Simulation summary

| Crystal | Method | Remark | Adatom energy at the step bottom relative to the terrace [eV] |
|---|---|---|---|
| one adsorbed Ir atom at a B-type step (triangular microfacet) of Ir(111) with an alternating Ir–Bi step edge | DFT (PBEsol) | the adatom is metastable, as it's lower once it enters or rearranges the surface; the added element's arrangement is assumed | -1.018 |
| a single Ru adatom at an A step (with a square microfacet), with Ge in every third site of its edge, of Ru(0001) | RPBE | functionals disagree on its spin; the added element's arrangement is assumed | -1.009 |
| Cu self-adatom at a close-packed step on Cu(100), Co impurities filling alternate edge positions | r2SCAN+rVV10 | the added element's arrangement is assumed | -0.513 |
| a single Rh adatom at an A step (with a square microfacet), with Co in every second site of its edge, of Rh(111) | DFT (PBEsol) | the added element's arrangement is assumed | -1.231 |